First-principles data

Q: What does Meep, on r²SCAN give for CrB-type AlZr (Cmcm, no. 63)?
A: The WGP extinction ratio at λ = 365 nm is 29.8 dB and the wire-grid pass-axis transmission (365 nm) is 65 %.

Task: estimate the Meep, on r²SCAN result for TaS2 (P63mc, no. 186).
Answer: WGP extinction ratio at λ = 365 nm 16.9 dB and wire-grid pass-axis transmission (365 nm) 73 %

Q: What does Meep, on r²SCAN+rVV10 with the gap of HSE06 give for zinc-blende BePo?
A: The WGP extinction ratio at λ = 365 nm is 8.8 dB and the wire-grid pass-axis transmission (365 nm) is 82 %.

Task: estimate the Meep, on r²SCAN result for YAg3 (I4/mmm).
Answer: WGP extinction ratio at λ = 365 nm 17.2 dB and wire-grid pass-axis transmission (365 nm) 63 %